First-principles data

Within DFT (PBE), Nd3Fe20Ge6 (Fm-3m) is found to have a formation energy of 0.07 eV per atom. CoFeSr<sub>2</sub>O<sub>6</sub> (No. 225) was studied in DFT (PBEsol), where its formation energy equals -1.98 eV per atom. Within PBE+U, GeMn<sub>3</sub>CoO<sub>7</sub> (No. 173) is found to have a formation energy of -1.88 eV per atom. PbGe7 (Pmm2) was studied in AM05, where its formation energy equals 0.10 eV per atom. Co<sub>3</sub>Ru<sub>2</sub>Nb (No. 156) was studied in MACE-MPA-0 (machine-learned potential), where its formation energy equals 0.17 eV per atom. In2NP (P-6m2) was studied in rev-vdW-DF2, where its formation energy equals 0.58 eV per atom. Mo<sub>3</sub>Te (No. 225) was studied in PET-OMat-S (machine-learned potential), where its formation energy equals 0.48 eV per atom. Y2MnC4 (Ibam) was studied in DFT (PBE), where its formation energy equals -0.28 eV per atom.